DFT results

formula & space group & case & functional & result & experimental value \\
\hline
Ti5Ge4 & P4_12_12, No. 92 & - & DFT (r2SCAN) & density 6.11 g/cm³; formation energy with respect to competing phases -19 meV/atom; cohesion energy 5.06 eV atom⁻¹; electronic DOS g(E_F) 0.66 per eV per atom & - \\
Nd2Sc13Hf15N30 & C2/m, No. 12 & - & DFT (r2SCAN) & density 9.32 g/cm³; formation energy with respect to competing phases 33 meV/atom & - \\
PtCu6Ga & Fm-3m, No. 225 & - & DFT (r2SCAN) & density 10.81 g/cm³; formation energy with respect to competing phases 50 meV/atom; cohesion energy 4.11 eV atom⁻¹; electronic DOS g(E_F) 0.34 per eV per atom & - \\
Ra5PS3 & P2/m, No. 10 & - & r2SCAN+rVV10 & density 5.57 g/cm³; cohesion energy 4.15 eV atom⁻¹ & - \\
Li2Tl3AgIn6Se12 & C2/m, No. 12 & - & r2SCAN+rVV10 & density 6.81 g/cm³; formation energy with respect to competing phases 22 meV/atom; cohesion energy 3.31 eV atom⁻¹ & - \\
Cs6Li5AlAs2Te2Se2 & Pccm & - & r2SCAN+rVV10 & density 4.31 g/cm³; formation energy with respect to competing phases 15 meV/atom; cohesion energy 2.98 eV atom⁻¹ & - \\
CoIr3 & I4/mmm, No. 139 & - & DFT (r2SCAN) & density 19.46 g/cm³; formation energy with respect to competing phases 3 meV/atom; cohesion energy 6.52 eV atom⁻¹; electronic DOS g(E_F) 0.73 per eV per atom & - \\
Y2UZrN5H & P1, No. 1 & - & DFT (r2SCAN) & density 6.90 g/cm³; formation energy with respect to competing phases 132 meV/atom; cohesion energy 6.12 eV atom⁻¹; electronic DOS g(E_F) 0.17 per eV per atom & - \\
Cs2AgLaCl6 & Fm-3m, No. 225 & - & r2SCAN+rVV10 & density 3.74 g/cm³; formation energy with respect to competing phases 28 meV/atom; cohesion energy 3.91 eV atom⁻¹ & - \\
Na3SbO & P2_1, No. 4 & - & r2SCAN+rVV10 & density 3.24 g/cm³; cohesion energy 2.88 eV atom⁻¹ & - \\
ScTi3O8 & P-1, No. 2 & - & r2SCAN+U & density 3.65 g/cm³; formation energy with respect to competing phases 107 meV/atom & - \\
SmYGe2 & Cmcm, No. 63 & - & DFT (r2SCAN) & density 6.80 g/cm³; formation energy with respect to competing phases 28 meV/atom; electronic DOS g(E_F) 0.50 per eV per atom & - \\
Ti3Au2Al4 & I4/mmm, No. 139 & - & DFT (r2SCAN) & density 7.35 g/cm³; formation energy with respect to competing phases 134 meV/atom; cohesion energy 4.30 eV atom⁻¹; electronic DOS g(E_F) 0.53 per eV per atom & - \\
Ta2OsAu & P4/nmm, No. 129 & - & DFT (r2SCAN) & density 18.41 g/cm³; formation energy with respect to competing phases 60 meV/atom; cohesion energy 7.03 eV atom⁻¹; electronic DOS g(E_F) 0.65 per eV per atom & - \\
K2MoTeF12 & P1, No. 1 & - & r2SCAN+rVV10 & density 3.76 g/cm³; formation energy with respect to competing phases 2 meV/atom; cohesion energy 4.06 eV atom⁻¹ & - \\
Na2Ca11Mg21Pt2O36 & Cm & - & PBE0 & density 4.16 g/cm³; formation energy with respect to competing phases 109 meV/atom & - \\
pyrite-type ZnO2 & - & - & DFT-PBEsol & density 5.61 g/cm³; formation energy with respect to competing phases 221 meV/atom & density 5.5 g/cm³ \\
Ge3AsTe4 & R-3m, No. 166 & - & r2SCAN+D4 & density 5.89 g/cm³; formation energy with respect to competing phases 84 meV/atom; electronic DOS g(E_F) 0.32 per eV per atom & - \\
ordered In1.5Al5.5O9 & R32, No. 155 & - & r2SCAN+rVV10 & density 4.11 g/cm³; formation energy with respect to competing phases 73 meV/atom; cohesion energy 6.11 eV atom⁻¹ & - \\
AlB2-type NbB2 & - & ISPIN = 1 & DFT (r2SCAN) & density 6.87 g/cm³; cohesion energy 7.03 eV atom⁻¹; electronic DOS g(E_F) 0.33 per eV per atom & NbB2 (P6/mmm): cohesive energy 480.3 kcal/mol (derived from the formation enthalpy); NbB2 (hexagonal, P6/mmm): density 6.98 g/cm³ \\
Mg4Al11O20 & R-3m, No. 166 & - & DFT (r2SCAN) & density 3.59 g/cm³; formation energy with respect to competing phases 57 meV/atom; cohesion energy 6.12 eV atom⁻¹ & - \\
Co3BeSi2 & P2_12_12_1, No. 19 & - & DFT (r2SCAN) & density 6.60 g/cm³; cohesion energy 4.96 eV atom⁻¹; electronic DOS g(E_F) 0.445 per eV per atom & - \\
SnGeO2F4 & P-1 & - & r2SCAN+rVV10 & density 5.31 g/cm³; formation energy with respect to competing phases 76 meV/atom; cohesion energy 4.37 eV atom⁻¹ & - \\
ordered Ba0.5Ca0.5La3Cu2N4 & Amm2, No. 38 & - & DFT (r2SCAN) & density 6.50 g/cm³; formation energy with respect to competing phases 38 meV/atom; cohesion energy 5.13 eV atom⁻¹; electronic DOS g(E_F) 0.21 per eV per atom & - \\
A-type Dy2O3 & - & - & DFT (r2SCAN) & density 9.22 g/cm³ & Dy2O3 (Ia-3): density 8300 kg/m³, or 8.3 g/cm³ \\
Cs4Nb20S41 & R3m & - & r2SCAN+rVV10 & density 3.69 g/cm³; formation energy with respect to competing phases 26 meV/atom; cohesion energy 5.37 eV atom⁻¹; electronic DOS g(E_F) 0.37 per eV per atom & - \\
Sc2HfN3 & P-3m1, No. 164 & - & DFT (r2SCAN) & density 7.51 g/cm³; formation energy with respect to competing phases 42 meV/atom; cohesion energy 6.92 eV atom⁻¹; electronic DOS g(E_F) 0.16 per eV per atom & - \\
Al3UMo4O20 & P-1 & - & r2SCAN+U & density 4.04 g/cm³; formation energy with respect to competing phases 114 meV/atom & - \\
Sr4Ni3O10 & Cmce & - & DFT (r2SCAN) & density 5.48 g/cm³; formation energy with respect to competing phases 26 meV/atom; cohesion energy 4.96 eV atom⁻¹ & - \\
BaNi2B2 & Cmcm, No. 63 & - & DFT (r2SCAN) & density 5.70 g/cm³; formation energy with respect to competing phases -43 meV/atom; cohesion energy 5.11 eV atom⁻¹; electronic DOS g(E_F) 0.43 per eV per atom & - \\
MoTe & P63/m & - & DFT (LDA) & density 5.04 g/cm³; formation energy with respect to competing phases 58 meV/atom; electronic DOS g(E_F) 0.45 per eV per atom & - \\
Ba3PtZrSe2S4 & Cc, No. 9 & - & DFT (r2SCAN) & density 5.42 g/cm³; formation energy with respect to competing phases 69 meV/atom; cohesion energy 5.00 eV atom⁻¹ & - \\